Computed values

B2 TiRu (space group Pm-3m), Al substituting for Ru, 1 in 16; vdW-DF3-opt1; electronic density of states near the Fermi level (within about 0.4 eV): 0.381 states/eV per atom
2H-TaSe2 (space group P63/mmc), Ca substituting for Ta, 1 in 8; TASK; electronic density of states near the Fermi level (within about 0.4 eV): 0.475 states/eV per atom
Hf3Rh3Ni2B (space group P-62m), neutral Rh-on-Ni antisite, 27-atom cell; SG4; electronic density of states near the Fermi level (within about 0.4 eV): 0.480 states/eV per atom
Pd6CuIn5 (space group C2/m), neutral vacancy on the indium sublattice (site 1 of 3), supercell of 24 atoms; r2SCAN+SOC; electronic density of states near the Fermi level (within about 0.4 eV): 0.367 states/eV per atom